an O vacancy with 2 La in place of 2 Hf beside it near the interface of amorphous HfO2 on monolayer WS2 (1.1 Å into the a-HfO2 from interface 1) was studied in r2SCAN+rVV10 (remark: one site in one model; one charge is only metastable; a nearby site is lower; a lower state of another sort isn't counted; involves a charge at which the stack's own anions bond to each other; the same calculation in HSE06 missed its lab check), where its thermodynamic charge transition level ε(+2/0) relative to the valence band maximum of monolayer WS2 equals -0.26 eV.